GaAl4AsSb4 (space group R3m); DFT (r2SCAN) (remark: doubtful: the gap is so narrow that the bands may be crossed or inverted); calculated Eg (direct) 0.060 eV
ScBiSb2Se6 (space group Cm), sheet, 1 layer; r2SCAN+rVV10 (remark: doubtful); E_vac − E_CBM 4.40 eV